First-principles data

Within scalar-relativistic r2SCAN, an isolated pair of neutral Sr and Cs atoms (lowest electronic state found, the interaction energy over the bare nuclei's repulsion) (remark: not checked against measurements) is found to have a screening function (1.4 Å apart) of 0.00330, a screening function (1.5 Å apart) of 0.00258, a screening function (1.6 Å apart) of 0.00200, a screening function (1.8 Å apart) of 0.00122, a screening function (2 Å apart) of 0.000762 and a screening function (2.2 Å apart) of 0.000478. gaseous Rh(hfac)(C2H4) (name: (ethylene)(hexafluoroacetylacetonato)rhodium) was studied in B2GP-PLYP-D3(BJ)//ωB97X-D3(BJ), where its electronic energy of the triplet relative to the singlet equals 0.40 eV. W on Co's site in Co (Fm-3m) was studied in PBEsol (remark: the same calculation in RPBE missed its lab check), where its isotropic principal value of the elastic dipole (positive if it expands the crystal) equals 4.4 eV. gadolinium and tantalum co-doped ZrO2, monoclinic P21/c polymorph, 12.5% and 12.5% of cation sites respectively (stress-free, one quasi-random Zr24Gd4Ta4O64 cell) was studied in r2SCAN (remark: not checked against measurements), where its energy relative to the polar Pca21 phase equals -26.2 meV per formula unit. C on Si's site next to Ge on Si's site in alpha-quartz SiO2 (P3221) (charge +1, spin 1/2, about C1 symmetry, nucleus: Ge with 4 O at 1.71 to 1.82 Å, part of the defect, 4.14 Å from the atom with the most spin) was studied in HSE06 (remark: the isotropic part lacks core polarization), where its isotropic ⁷³Ge hyperfine coupling a equals 0.09 MHz and its axial ⁷³Ge hyperfine coupling b (A∥ = a + 2b) equals -0.04 MHz. Within rev-vdW-DF2, the dissociation of adsorbed HI into adsorbed H and I on Mo(110) (remark: this method missed its lab check; the saddle is mainly another motion than the bond's breaking) is found to have an activation barrier from the adsorbed reactant of 0.02 eV and an energy of the transition state relative to the gas-phase reactant of -0.89 eV. Within ωB97X-D3(BJ), gaseous SbF4 (name: antimony tetrafluoride) is found to have a zero-point energy of 0.212 eV, a lowest harmonic wavenumber of 103 cm-1 and a highest harmonic wavenumber of 692 cm-1. The surface step with line direction [1-10] on the (110) plane of cubic W (Im-3m, cubic) (unreconstructed, one layer high) was studied in LDA on rescaled PBEsol geometries (remark: not checked against measurements; not resolved from the numerical error), where its step-step repulsion coefficient A (in an energy per length of A/w² for terraces of width w) equals -181 meV Å. Within rev-vdW-DF2, H elimination from adsorbed cyclo[C(CHCH3)CCCHCH] to adsorbed cyclo[C(CHCH2)CCCHCH] plus adsorbed H on the Si-terminated NiSi2(111) surface (remark: not checked against measurements) is found to have a reaction energy (each species adsorbed separately) of 0.30 eV. polar orthorhombic (Pca21) ZrO2 with Tm on 12.5% of the cation sites and compensating vacancies on 3.12% of the O sites (stress-free, one quasi-random Zr28Tm4O62 cell) was studied in LDA (remark: not checked against measurements; the polar phase is strongly distorted), where its lattice constant a equals 5.191 Å, its lattice constant b equals 5.059 Å and its lattice constant c equals 5.077 Å. The reaction Et2S → C4H9S* + H* (by C-H scission, with the H going to the surface's N; Et2S = diethyl sulfide) on bare TiN(100) surface (1.16 nm² cell, gas at 10 Pa) was studied in transition-state theory on r2SCAN+rVV10 (remark: this method missed its lab check on sticking probabilities; with estimated vibrations), where its log10 of the prefactor of the reaction from the adsorbed state in s⁻¹ (250 °C) equals 14.3 and its log10 of the rate constant of the reaction from the adsorbed state in s⁻¹ (250 °C) equals 3.7. the reactant complex of the gas-phase insertion MoOCl4 + SiCl2 → MoO(SiCl3)Cl3 (singlet) was studied in PBE0-D3(BJ)//ωB97X-D3(BJ) (remark: not checked against measurements), where its enthalpy at 298 K relative to the separated reactants equals -41.7 kJ/mol. the gas-phase reaction WF5(NHMe) → WF5 + NHMe was studied in a collision-limit estimate on r2SCAN-D4//PBE0-D3(BJ) (remark: not checked against measurements), where its log10 of an upper bound on the high-pressure rate constant in s⁻¹ (200 °C) equals -16.4, its log10 of an upper bound on the high-pressure rate constant in s⁻¹ (300 °C) equals -10.0 and its log10 of an upper bound on the high-pressure rate constant in s⁻¹ (400 °C) equals -5.6. Within PBEsol, calcium- and zirconium-codoped wurtzite AlN, with 8.33% and 8.33% of cation sites occupied, respectively ((0001) film at 0% biaxial strain, one quasi-random Al40Ca4Zr4N48 cell) (remark: not checked against measurements) is found to have a lattice constant a of 3.213 Å and a lattice constant c of 5.047 Å. Within PBEsol on rescaled r2SCAN geometries, Cl bound to a monovacancy in cubic Ta (Im-3m, cubic) (vacancies in equilibrium, under 1 bar of Cl2, if no compound forms) (remark: not checked against measurements) is found to have a log10 of the solubility in Cl atoms per host atom (100 °C) of -23.6, a log10 of the solubility in Cl atoms per host atom (400 °C) of -14.7 and a log10 of the solubility in Cl atoms per host atom (800 °C) of -10.5. Within a collision-limit estimate on ωB97M(2)//PBE0-D3(BJ), the gas-phase reaction P(OH) → P + OH (remark: not checked against measurements) is found to have a log10 of an upper bound on the high-pressure rate constant in s⁻¹ (200 °C) of -24.4, a log10 of an upper bound on the high-pressure rate constant in s⁻¹ (300 °C) of -17.4 and a log10 of an upper bound on the high-pressure rate constant in s⁻¹ (400 °C) of -12.5. a shorted capacitor of wurtzite Al0.67Sc0.33N (0001) between Ti-ended TiN(111) electrodes (6 cation planes thick, ordered alloy with zigzag chains of the rarer cation, rock-salt TiN strained to fit the film, abrupt single-domain model, at the interface that the polarization points away from) was studied in r2SCAN+rVV10 (remark: not checked against measurements; the electrode is strained by up to 5.6%), where its areal density of contacts from the film's Sc to the electrode's Ti equals 14.5 per nm², its shortest length of contacts from the film's Sc to the electrode's Ti equals 2.70 Å and its mean length of contacts from the film's Sc to the electrode's Ti equals 3.18 Å. A Zn atom (bonded to 4 O; 3.29 Å from the defect) at interstitial H (charge +1; as a hydroxyl; nearest metals Ga at 2.5 Å, Zn at 2.5 Å, Zn at 2.6 Å, Zn at 2.7 Å and In at 2.8 Å) in amorphous InGaZnO_x (In/Ga/Zn molar ratio 1/1/4) was studied in LAK on r2SCAN geometries (remark: such values missed their lab check; a learned potential made the glass), where its quadrupole coupling C_Q of ⁶⁷Zn equals 19.4 MHz. The reaction Zn(HCOO)* + F* + HCOOH(g) → Zn(HCOO)2* + HF(g) at a top Zn atom (originally bonded to 5 F) on ZnF2(110) (1.65 nm² cell) was studied in HSE06-D3(BJ)//r2SCAN+rVV10 (remark: not checked against measurements; a state may be metastable), where its reaction energy of the ligand's uptake equals -0.06 eV. the reaction Ru(C2H5)Cp(CO)2(g) + 5/2 N2H4(g) → Ru(s) + C2H4(g) + 5 HCN(g) + 2 CO(g) + 11/2 H2(g) was studied in rev-vdW-DF2 (remark: this method missed its lab check, putting depositions too far uphill), where its electronic reaction energy equals 7.97 eV, its reaction free energy with each gas at 1 bar (200 °C) equals -0.53 eV, its reaction free energy with each gas at 1 bar (300 °C) equals -1.94 eV and its reaction free energy with each gas at 1 bar (400 °C) equals -3.37 eV. Within HSE06 on r2SCAN+rVV10 geometries, wurtzite Ga0.75Sc0.25N with Lu on 2.08% of the cation sites (stress-free, one quasi-random Ga35Sc12LuN48 cell, uniform polarization reversal through the layered hexagonal structure) (remark: not checked against measurements) is found to have a switching barrier of 264.7 meV per formula unit. Within PBEsol, orthorhombic Cu2GeS3 (Imm2, orthorhombic) (r2SCAN structure, axes a < c < b) (remark: its Fermi surface is small, so slight doping could change this greatly; it has a gap, or nearly one, in some functional, so may be no metal) is found to have a ballistic conductance per area (across the (111) plane) of 0.0499 ×10¹⁵ S/m². Within a collision-limit estimate on r2SCAN-D4//PBE0-D3(BJ), the gas-phase reaction [AlCl2Br]2 → 2 AlCl2Br (remark: not checked against measurements) is found to have a log10 of an upper bound on the high-pressure rate constant in s⁻¹ (200 °C) of 5.3, a log10 of an upper bound on the high-pressure rate constant in s⁻¹ (300 °C) of 7.7 and a log10 of an upper bound on the high-pressure rate constant in s⁻¹ (400 °C) of 9.5. Within HSE06 + Boltzmann transport with a constant mean free path, ScRuSi (P-62m) (r2SCAN structure) (remark: the same calculation in r2SCAN missed its lab check; the mean Hall coefficient's sign depends on the scattering that is assumed; so anisotropic that a polycrystal's value can lie far from the mean; numerically unsure, as it hardly conducts in one direction) is found to have an apparent carrier density from the size of the mean Hall coefficient at 295 K of 0.707 ×10²² cm⁻³. the gas-phase dissociative ionization e⁻ + SnMe3(CH2SiMe3) → SnMe3 + CH2SiMe3⁺ (rearranged) + 2 e⁻ was studied in B2GP-PLYP-D3(BJ)//ωB97X-D3(BJ) (remark: not checked against measurements), where its thermochemical threshold energy at 0 K equals 9.50 eV. Within r2SCAN+rVV10, the reaction Si-O + HBr → Si-Br + H-O of one molecule with one Si-O bond in carbon-doped oxide (SiCOH) with two CH3 for every three Si (amorphous Si27C18O45H54 model) (at one 1.63 Å bond picked for a low transition state, with the attacked Si bonded to 3 O and 1 C, and the leaving O to 2 Si at an angle of 140° to the bond) (remark: this method missed its lab check on reaction energies; the glass is a bond-switching model) is found to have a free energy of reaction (each gas at 1 bar, 25 °C) of 0.40 eV, a free energy of reaction (each gas at 1 bar, 400 °C) of 0.94 eV and a free energy of reaction (each gas at 1 bar, 900 °C) of 1.62 eV. gaseous W(SiMe3)F5 (name: pentafluoro(trimethylsilyl)tungsten) was studied in r2SCAN-D4//ωB97X-D3(BJ) (remark: not checked against measurements), where its vertical ionization energy equals 9.33 eV, its adiabatic ionization energy (the cation is rearranged) equals 6.98 eV, its vertical electron affinity equals 1.69 eV, its adiabatic electron affinity equals 2.39 eV and its anion vertical detachment energy equals 3.00 eV. the Σ83 (119)[1-10] symmetric tilt grain boundary in fcc Al was studied in RPBE (remark: not checked against measurements), where its work of separation equals 1.35 J/m². Within RPBE on rescaled r2SCAN geometries, oxygen trapped by the cobalt vacancy in cubic CoSi (P2_13, cubic) (remark: not checked against measurements) is found to have a log10 of the vacancies per host atom needed to trap half of the O (100 °C) of -22.7, a log10 of the vacancies per host atom needed to trap half of the O (400 °C) of -12.8 and a log10 of the vacancies per host atom needed to trap half of the O (800 °C) of -8.3. a supported Au_2 cluster on bare TaC(100) (unreacted with the surface) was studied in RPBE (remark: the same calculation in r2SCAN+rVV10 missed its lab check), where its energy of the heaped or upright form less the flat-lying form equals 0.32 eV. Within PBEsol, the B step (close-packed, with a triangular microfacet) on the (111) surface of Al3Sc (L12 structure, unreconstructed, one layer high) (remark: the same calculation in r2SCAN+rVV10 missed its lab check) is found to have a ratio of step energies (this one's per length to that of the A step (close-packed, with a square microfacet)) of 1.24. ZnO (P63mc) at a doping level of 2.6×10²¹ cm⁻³ (6.25% substitution of Zn by Sc) (periodic array of neutral dopants, at the undoped r2SCAN lattice, no spin-orbit coupling) was studied in HSE06 on r2SCAN geometries (remark: not checked against measurements), where its shift on doping of the lowest level into which the valence band edge splits equals -0.622 eV, its spectral weight of the lowest level into which the valence band edge splits equals 8 %, its shift on doping of the second-lowest level into which the valence band edge splits equals -0.033 eV and its spectral weight of the second-lowest level into which the valence band edge splits equals 76 %.